DFT results

interstitial O in amorphous In-Ga-Zn oxide (In:Ga:Zn = 5:1:6) (at a site where it rests at charge 0 as a peroxide ion, with O bonded to Zn at 2.00 Å, In at 2.18 Å, and O bonded to Zn at 2.05 Å, In at 2.20 Å, In at 2.34 Å) was studied in HISS (remark: a learned potential made the glass; not checked against measurements, and a related check on crystals missed; one site in one model; includes a lasting rearrangement of the glass), where its transition level below conduction band (0/-2) equals 1.32 eV and its transition level above valence band (0/-2) equals 1.80 eV.
The reaction O-H* + MoCl5 → O-MoCl4* + HCl at a full inhibitor layer of (3-aminopropyl)triethoxysilane (bound by APTES + H* → SiC7H18NO2* + C2H6O; 1.4 per nm²) on a-SiO₂ slab with 4.1 surface OH per nm² (A = 1.45 nm² per cell) was studied in optB88-vdW//r2SCAN+rVV10 (remark: not checked against measurements; an unconfirmed saddle; one patch of a glass that a learned potential made; the slab has a lower form), where its transition-state energy (relative to the separated reactants) equals 0.05 eV, its activation barrier (from the adsorbed state) equals 0.92 eV and its shift of the transition-state energy by the inhibitor (inhibited less uninhibited surface, each at its best site) equals 0.67 eV.
the gas-phase electron-impact dissociative ionization Si(CF₃)₃ + e⁻ → CF₃⁺ + Si(CF₃)₂ + 2e⁻ was studied in PBE0-D3(BJ)//ωB97X-D3(BJ) (remark: not checked against measurements), where its thermochemical threshold energy at 0 K equals 11.46 eV.
the reaction TiI4* → TiI3* + I* on Si-terminated C54-TiSi2(111) was studied in RPBE//rev-vdW-DF2 (remark: the saddle has no imaginary mode on a rigid slab; the saddle is mainly another motion than the bond's breaking), where its energy of the transition state relative to the gas-phase reactant equals 0.22 eV.
A copper dopant on a zirconium site in monoclinic ZrO₂ (P2₁/c) was studied in DD-RSH-CAM (remark: a further charge may be stable; this method missed its lab check), where its lowest stable charge equals -3 e.
oxygen vacancy near the Si₄O₅N₂/Si(001) interface (4.7 Å into the amorphous Si4O5N2 from interface 1, total charge 0, reaction: among the atoms of Si-Si + H2, a step that breaks H-H and forms Si-H and Si-H) was studied in DFT (r2SCAN) (remark: one path at one site in one model; a more direct path may be much lower; may include a change elsewhere in the stack; not checked against measurements), where its energy of the transition state relative to the neutral site alone and H2 in the gas equals 1.28 eV.
the gas-phase transition structure for the formation of Si(CH₃)₃(OSiF(OSiH₃)₂) and HCl from SiCl(CH₃)₃ and SiF(OH)(OSiH₃)₂ (singlet path; second reactant: a molecular model of a silanol beside a fluoride; surface modeled: silica) was studied in ωB97X-D3(BJ), where its H-Cl distance (forming bond) equals 1.99 Å and its H-Cl Mayer bond order (forming bond) equals 0.17.
the gas-phase dissociation Nb(NtBu)F⁻ → Nb(NtBu)⁻ + F was studied in ωB97M-V//ωB97X-D3(BJ) (remark: not checked against measurements; a ground state's spin is unsure), where its dissociation energy at 0 K equals 6.32 eV.